{"compound": "(110) tetragonal MgHfZrZn surface", "space_group": "P4mm", "system": "thickness t = 8.7 Å", "method": "HSE", "calculated band gap Eg [eV]": 0.00}
{"compound": "TaGaOBr3Cl", "space_group": "P1", "method": "HSE", "calculated band gap Eg [eV]": 2.11}
{"compound": "permanganate of potash (KMnO4)", "system": "(001) slab, with a thickness of about 11 Å", "method": "HISS", "calculated band gap Eg [eV]": 3.74}
{"compound": "CrMnIrSi", "system": "(110) film, about 8 Å thick, with Nb for the outermost Cr", "method": "GGA-PBEsol", "remark": "doubtful", "calculated band gap Eg [eV]": 0.00}
{"compound": "tetragonal HfTiGa4Al6", "space_group": "I-42m", "method": "r²SCAN", "calculated band gap Eg [eV]": 0.00}
{"compound": "Zr3Sn", "system": "(001) film, about 10 Å thick", "method": "HSE", "calculated band gap Eg [eV]": 0.00}
{"compound": "trigonal SnSiTe3", "space_group": "P-31m", "system": "two-dimensional (2D) nanosheet, layer count 2", "method": "rVV10", "calculated band gap Eg [eV]": 0.00}
{"compound": "(100) tetragonal SrMg2Zn2 surface", "space_group": "I4/mmm", "system": "thickness t = 13.3 Å", "method": "HSE", "calculated band gap Eg [eV]": 0.00}
{"compound": "(001) monoclinic LiCrGe2O6 surface", "space_group": "C2/c", "system": "thickness t = 10.2 Å", "method": "BEEF-vdW", "calculated band gap Eg [eV]": 0.51}
{"compound": "hexagonal YH3O3", "space_group": "P63/m", "method": "WC", "calculated band gap Eg [eV]": 3.75}
{"compound": "tetragonal Y2Rh2Au", "space_group": "P4/mbm", "method": "TM", "calculated band gap Eg [eV]": 0.00}
{"compound": "Ag2Pt2AlGa", "space_group": "Pm", "method": "HISS+SOC", "calculated band gap Eg [eV]": 0.00}
{"compound": "(11-20) trigonal Pb2CdSTe2 surface", "space_group": "P-3m1", "system": "thickness t = 4.3 Å", "method": "EV93", "calculated band gap Eg [eV]": 1.48}
{"compound": "Ti2AgCu3", "space_group": "P3m1", "system": "(11-20) surface, 5.4 Å film", "method": "HSE", "calculated band gap Eg [eV]": 0.00}
{"compound": "(11-20) hexagonal InAu2Sb surface", "space_group": "P-6m2", "system": "thickness t = 8.6 Å", "method": "r²SCAN", "calculated band gap Eg [eV]": 0.00}
{"compound": "Zr3C", "space_group": "R-3m", "system": "(11-20) surface, 6.5 Å film", "method": "r²SCAN", "calculated band gap Eg [eV]": 0.00}